Simulation summary

Crystal	Space group	System	Theory	Remark	Result
KAsF6	#12	(0 1 0) facet, 3.8 Å slab	HSE06	-	surface formation energy 0.1 J/m2
L12 TaRh3	Pm-3m	Na substituting for Ta, 1 in 8	HSE06	-	electronic DOS in a window of about ±0.4 eV centered on the Fermi energy 0.416 states/eV per atom
Li2MgIn	#225	Ni incorporated on the Li sublattice (Ni_Li), sublattice concentration 1/16	HSE03	-	electronic DOS in a window of about ±0.4 eV centered on the Fermi energy 0.276 states/eV per atom
LaPTe	-	thin film exposing the (010) face, ~8 Å thick, indexed on the ordered crystal's axes	PBEsol	doubtful: the gap is so narrow that the bands may be crossed or inverted	calculated lowest direct band-gap energy E_dir 0.144 eV
La2WN4	#70	(0 0 1) facet, 13.1 Å slab	BEEF-vdW	-	calculated VBM–CBM gap 1.4 eV
K2FeNiCl6	#5	-	HSE06	doubtful: it includes the strain energy of another functional's geometry	ΔH_mix relative to KFeCl3 (C2/m) and KNiCl3 (C2/m) -46.14 meV atom⁻¹
SrCa3Cu4	P3m1	Mg substituting for Ca (site 3 of 3), 1 in 12	HSE06	-	substitutional energy 0.5 eV
SrPdGa2Si	C2	-	PET-OMat-S (machine-learned potential)	-	compression modulus 67 GPa
Ta2TiPt2Se10	P1	neutral Se interstitial, 30-atom cell	r2SCAN+rVV10	-	electronic DOS in a window of about ±0.4 eV centered on the Fermi energy 0.304 states/eV per atom
CuIn	#191	(10-10) facet, 6.1 Å slab	BEEF-vdW	-	vacuum work function 4.2 eV
SrCaNI	#160	neutral antisite Sr on the Ca sublattice (Sr_Ca), 28-atom simulation cell	DD-RSH-CAM	-	calculated largest energy gap near the Fermi level 3.578 eV; calculated energy gap between occupied and unoccupied states 3.578 eV
Pd2ZnIn2	#127	(1 0 0) facet, 3.4 Å slab	HSE06	doubtful: it includes the strain energy of another functional's geometry	surface formation energy 1.2 J/m2